| Compound | Space group | Case | Functional | Remark | Result |
|---|---|---|---|---|---|
| zinc-blende SiGe | - | boron atom occupying a germanium lattice site next to the silicon vacancy, an ordered alloy, net spin 1 μB at charge 0 and 2 μB at charge -1 | HISS | the spin is unsure; the carrier changes its orbital on the way; from an extrapolated curve; such barriers missed their lab check, and real ones can be far lower | classical barrier for electron capture at charge state 0 (configuration-coordinate diagram) 0.59 eV; classical thermal barrier for hole capture from the 1D configuration-coordinate model, starting charge state -1 0.33 eV |
| substitutional O impurity at a lattice site 4.5 Å beneath the (0001) surface of Ti | - | O relaxes off the site | r²SCAN+rVV10 on rescaled rev-vdW-DF2 geometries | the same calculation in rev-vdW-DF2 missed its lab check on pure metals; magnetic, but relaxed without spin | ΔE for host + H$_2$O(g) → host with O replacing one Ti + H$_2$(g) + Ti(s) -1.41 eV |
| diamond-cubic Ge | Fd-3m | N on Ge's site next to Si on Ge's site, at the measured lattice, charge +1, C3v symmetry, local vibrational mode: the highest of 4, shared by the defect's N and Si | r2SCAN meta-GGA | - | vibrational frequency in the harmonic approximation 491 cm^-1; harmonic vibrational frequency (64-site supercell, single k-point) 486 cm^-1; ω$_{harm}$ (defect ²⁸Si → ³⁰Si) 487 cm^-1; harmonic vibrational frequency with the defect's ¹⁴N replaced by ¹⁵N 478 cm^-1 |
| ZrO$_2$ in the polar orthorhombic Pca2_1 structure doped with Ge at 6.25% of cation sites and containing uncompensated O vacancies at 1.56% of O sites | - | stress-free, one quasi-random Zr30Ge2O63 cell, single domain, axis 1 the long one and 3 along the polarization as counted from fluorite | r2SCAN meta-GGA | not checked against measurements | piezoelectric modulus e$_{33}$ -1.58 C/m²; piezoelectric modulus e$_{31}$ -1.90 C/m²; piezoelectric modulus e$_{32}$ -1.84 C/m²; piezoelectric modulus e$_{15}$ -0.48 C/m²; piezoelectric modulus e$_{24}$ 0.81 C/m² |
| C substituting for O in a stack of amorphous SiO$_2$ sandwiched between Mo(110) electrodes, with 1.8 nm⁻² of excess O | - | 1.4 Å from the electrode's outer plane at interface 1, at a site bonded to 2 Mo + 1 Si, 8.9×10¹³ per cm² | r2SCAN meta-GGA | one site in one model; includes a wider rearrangement of the stack; only its sign was checked against measurements | electron barrier shift (positive for an increase in effective work function) 0.09 eV |
| monoclinic zirconia | - | oxygen vacancy next to the oxygen vacancy, charge -1, spin 1/2, on the O site with 4 Zr at a mean 2.21 Å and the O site with 4 Zr at a mean 2.21 Å, about Ci symmetry, nucleus: Zr with 7 O at 2.05 to 2.28 Å, 4.07 Å from the atom with the most spin, mean of 2 alike | DD-PBE0 on HSE06 geometries | hardly checked against measurements for such a metal; much of the isotropic part may be the PAW potential's error; the isotropic part is numerically unsure by about 3 MHz; the orbital term is left out, and may be large; the isotropic part lacks core polarization | ⁹¹Zr isotropic hyperfine coupling constant -2.36 MHz |
| clean RuAl(110) surface | - | C atom (in C2H6Si; bonded to 3 H and Si; one of 2 alike) of reacted SiHMe3 (split into C2H6Si (on Ru), H (on Ru) and CH3 (on Ru)), coverage 1.00 per nm² | r²SCAN ΔSCF on r²SCAN+rVV10 geometries | its lab check passed, but had no case like this; other products may be lower | C 1s BE (vs. E$_F$, one-point calibration to experiment) 283.51 eV |
| gas-phase dissociative electron attachment e⁻ + hfac → CF3CCHC(O)CF3⁻ + O | - | parent molecule: the neutral radical of the hexafluoroacetylacetonato ligand | PBE0-D3(BJ)//ωB97X-D3(BJ) | not checked against measurements | thermochemical onset at 0 K 2.45 eV |
| the reactant complex of the gas-phase reaction HfCpCl3 + SiF(OSiH3)3 → HfCpCl2F + SiCl(OSiH3)3 | - | singlet; second reactant: a molecular model of a fluoride; surface modeled: silica | ωB97X-D3(BJ) | - | Hf–Cl separation for the bond that undergoes scission in the reaction 2.41 angstrom; Hf–Cl Mayer BO (bond cleaved in the reaction) 0.95; Si–F separation for the bond that undergoes scission in the reaction 1.64 angstrom; Si–F Mayer BO (bond cleaved in the reaction) 0.91; Hf-F internuclear distance for the bond formed in going from reactants to products 2.43 angstrom; MBO of the Hf–F bond that forms in the reaction 0.15 |
| the reaction Co(PF3)* → Co* + PF3* on Co(0001) | - | - | rev-vdW-DF2 | this method puts whole depositions too far uphill; a bond is so stretched that an adsorbate may be little more than its pieces; a ligand is bound by another atom than usual | reaction energy for separately adsorbed reactants and products -0.09 eV |
| amorphous indium-zinc oxide (1:5 In:Zn) | - | O atom (bonded to 4 Zn at 1.91 to 2.02 Å), defect-free, quenched sample 2 | r²SCAN with semicore states | such values missed their lab check; a learned potential made the glass | ¹⁷O C_Q 3.32 MHz |
| aqueous cleavage of the Si-N bond of Si(NHSiH3)2F-NHSiH3 (a cluster model of silicon nitride) by HO2⁻ (keeping its O-O bond) | - | 3 further explicit waters, etchant at 1 mol/L, associative path | ωB97M-V/C-PCM//B3LYP-D4 | this method missed its lab check; the change with temperature is unreliable; ωB97M-V's Si-N barriers are far below those from measured etch rates | log10 of the Eyring rate constant per bond (s⁻¹) at 80 °C and 1 M etchant 6.2 |
| CaAgBi | P6$_3$/mmc | r2SCAN structure | HSE06 + Boltzmann transport with a constant mean free path | the same calculation in r2SCAN missed its lab check; without dispersion, so weakly bound layers or chains may lie too far apart; its Fermi surface is small, so slight doping could change this greatly; the mean Hall coefficient's sign depends on the scattering that is assumed; so anisotropic that a polycrystal's value can lie far from the mean | weak-field ordinary Hall coefficient at 295 K with the magnetic field along the a axis -972 ×10⁻¹⁰ m³/C; ordinary Hall resistivity per unit field ρ$_H$/B at 295 K for weak B along c (negative for electron-like conduction) -916 ×10⁻¹⁰ m³/C; ordinary ⟨R$_H$⟩ (295 K, B → 0, orientation average) -953 ×10⁻¹⁰ m³/C |
| an extra Ru atom in amorphous HfAl2O5 | - | charge +1, mean over cells' lowest sites | r2SCAN meta-GGA | a learned potential made the glass | electrons lost by Ru according to Bader charge analysis 0.62 e; total magnetic moment 1 μB |
| SiO/Ir(111) adsorption system | - | - | detailed balance with unit sticking on rev-vdW-DF2 | this method missed its lab check on binding energies | log10 of the thermal desorption rate constant k$_{des}$ in s⁻¹ at 200 °C -14.7; log10 of the thermal desorption rate constant k$_{des}$ in s⁻¹ at 300 °C -9.4; log10 of the thermal desorption rate constant k$_{des}$ in s⁻¹ at 400 °C -5.7 |
| silicon (amorphous, hydrogenated, 10 at.% H, cell formula H$_{12}$Si$_{108}$) | - | one NH3 molecule, at one cell's lowest site, centred 2.37 Å from the nearest atom of the undisturbed glass, closest contact N to Si 2.13 Å | PBE0-D3(BJ) on r²SCAN+rVV10 geometries | not checked against measurements; a learned potential made the glass | incorporation energy relative to the isolated gas species (negative if bound) -0.25 eV |
| amorphous Al$_2$O$_3$ (7.2 F nm⁻²) | - | reaction Al* + 3 F* + 3 HCOOH(g) → Al vacancy + Al(HCOO)3(g) + 3 HF(g) at a top Al atom (originally bonded to 2 O and 2 F), 1.11 nm² cell | rev-vdW-DF2//r²SCAN+rVV10 | r2SCAN+rVV10 missed its lab check on which materials etch; one patch of a glass that a learned potential made; the surface is metastable, as it has a lower form | energy of the overall reaction per atom removed 2.78 eV |
| GaAs (gallium arsenide) | F$\bar{4}$3m | in tension along [111], other stresses relaxed | r2SCAN meta-GGA | - | d(Ga–As) of the most stretched bond at tensile strain ε = 0% 2.455 angstrom; d(Ga–As) of the most stretched bond at tensile strain ε = 1% 2.470 angstrom; d(Ga–As) of the most stretched bond at tensile strain ε = 2.5% 2.494 angstrom; d(Ga–As) of the most stretched bond at tensile strain ε = 5% 2.540 angstrom; d(Ga–As) of the most stretched bond at tensile strain ε = 7.5% 2.592 angstrom; d(Ga–As) of the most stretched bond at tensile strain ε = 10% 2.652 angstrom |
| hexagonal lanthanum oxide | - | oxygen vacancy next to a hydrogen interstitial defect, charge -2, spin 3/2, on the O site with 4 La at a mean 2.39 Å, about C3v symmetry, nucleus: O with 4 La at 2.33 to 2.43 Å, 4.65 Å from the atom with the most spin, mean of 6 alike | DD-PBE0 on HSE06 geometries | the ground state is unsure | isotropic ¹⁷O hyperfine constant A$_{iso}$ -0.58 MHz; ¹⁷O axial hyperfine parameter b with A∥ = a + 2b -0.59 MHz; quadrupolar coupling constant χ of oxygen-17 0.60 MHz; net unpaired spin inside the atomic Voronoi polyhedron 0.044 electrons |
| the aqueous reaction HF + SiH(GeH3)(SiH3)2 → SiHF(GeH3)(SiH3) + SiH4 | - | undissociated molecules at 1 mol/L in pure water, no explicit solvent | DLPNO-CCSD(T)/CBS//B3LYP-D4 plus ωB97M-V/SMD solvation | checked against only a few measurements; the continuum hydrates HF too weakly | reaction free energy at 25 °C -86.5 kJ/mol |
| bare W(110) | - | reaction SiMe3* → SiMe2* + Me* (further dissociation; following SiMe3(NMe2) → SiMe3* + NMe2*; the grafted Si is bonded to three W of the surface), 1.13 nm² cell | r²SCAN+rVV10 | not checked against measurements | energy change of the reaction 0.03 eV; best-site reaction energy to the product, among the sites sampled -0.42 eV |
| Pca2₁ ZrO$_2$ with 3.12% Ba on cation sites, compensated by vacancies on 1.56% of O sites | - | (001) film at -1% biaxial strain, one quasi-random Zr31BaO63 cell, single domain, axis 1 the long one and 3 along the polarization as counted from fluorite | r2SCAN meta-GGA | not checked against measurements | stiffness tensor element c$_{11}$ 376 GPa; stiffness tensor element c$_{22}$ 354 GPa; stiffness tensor element c$_{33}$ 368 GPa; stiffness tensor element c$_{23}$ 124 GPa; stiffness tensor element c$_{13}$ 112 GPa; stiffness tensor element c$_{12}$ 150 GPa |
| hydrogen-terminated silicon (100) 2×1 surface with one hydrogen atom on every dimer atom | - | ordered monolayer of the alkene C14H12 (Si-H* + R-CH=CH2 → Si-CH2CH2R*, R = biphenyl-4-yl), 3.38 molecules per nm², 2 per cell | optB88-vdW on rev-vdW-DF2 geometries | not checked against measurements | reaction energy per molecule relative to the uncoated surface and gas-phase molecules (negative = favorable) -2.20 eV |
| MoBr$_4$/Mo(110) adsorption system | - | - | RPBE//rev-vdW-DF2 | the same calculation in rev-vdW-DF2 missed its lab check; some starts fell apart, so it may be short-lived | E$_{ads}$ (negative if bound) -4.08 eV; formation energy relative to Mo(s), HBr(g) and H$_2$(g) -5.12 eV |
| single oxygen vacancy with 2 extra H near the amorphous SiO$_2$/amorphous InGaZnO$_4$ heterointerface (model 2) | - | 1.7 Å into the amorphous SiO2 from interface 1 | r2SCAN meta-GGA | one site in one model; shallow levels aren't counted; the passivant doesn't stay bonded at the defect; includes a wider rearrangement of the stack; its depth differs with its charge | lowest-formation-energy charge state with the Fermi level at the valence band edge of amorphous InGaZnO$_4$ 4 e; q at E$_F$ = E$_{CBM}$ of amorphous InGaZnO$_4$ 0.00 e |
| antiparallel PtSe$_2$ bilayer undergoing an interlayer translation from the AbC AcB to the AbC BaC registry | - | under a vertical pressure of 4 GPa, sites lettered from the bottom, anions in capitals | DFT-LDA | not checked against measurements | shear-type domain boundary energy (Frenkel-Kontorova) 1.442 eV/nm; energy per unit length of a tensile strain soliton (FK model) 2.398 eV/nm; width of a tensile domain wall in the Frenkel–Kontorova model 2.92 nm |
| system of two uncharged Pt atoms in free space | - | lowest electronic state found, relative to the separate atoms | scalar-relativistic Hartree-Fock | not checked against measurements; lacks spin-orbit coupling, which matters here | energy relative to the separated atoms at R = 2 Å 2.510 eV; energy relative to the separated atoms at R = 2.2 Å 0.443 eV |
| isolated neutral B–Fe atom pair | - | lowest electronic state found, head-on collision, by centre-of-mass energy | scalar-relativistic ωB97M-V | not checked against measurements | minimum internuclear distance at a collision energy of 1000 eV 0.3129 angstrom; minimum internuclear distance at a collision energy of 3000 eV 0.1919 angstrom |
| NiSi (010) face, MnP-type, carrying 4.4 deposited chlorine atoms per square nanometre, put down at random and annealed | - | mean of 2 samples, 114 Å² surface cell | LAK + Boltzmann transport | the same calculation in r2SCAN missed its lab check on pure metals | diffusivity of surface scattering, 1 - p (0 if perfectly specular) 0.728; resistivity increase due to surface scattering times film thickness, per surface, for thick films, averaged over the direction of current flow 15.83 μΩ cm nm; (ρ − ρ$_{bulk}$)·d per surface of a thick film, current parallel to [100] 12.58 μΩ cm nm; (ρ − ρ$_{bulk}$)·d per surface of a thick film, current parallel to [001] 19.09 μΩ cm nm |
| Ca3Ni4Ga4 | I-43m | r2SCAN structure | r²SCAN + SOC | - | ρ₀ × λ, isotropic constant electron mean free path 23.3 ×10⁻¹⁶ Ω m² |
| Si$_2$N$_2$O (disilicon dinitride oxide) | Cmc2$_1$ | antisite oxygen on the nitrogen sublattice next to the silicon vacancy, in its lowest form at each charge | DD-r²SCAN | the supercell may bias an open shell's anisotropy; not checked against measurements | algebraically smallest eigenvalue of P$_{ij}$, the elastic dipole tensor, in the 0 charge state (positive if the crystal expands) -33.2 eV; median of the three elastic dipole tensor eigenvalues for the defect with charge 0 (positive when the crystal tends to expand) -5.3 eV; maximum eigenvalue of the elastic dipole tensor P$_{ij}$ for q = 0 (positive = expansive) 4.7 eV |
| the reaction SiCl* + H* → HCl* + Si* on Ru/Si-terminated CsCl-type RuSi(110) | - | - | r²SCAN+rVV10//rev-vdW-DF2 | not checked against measurements | reaction energy for separately adsorbed reactants and products 1.61 eV |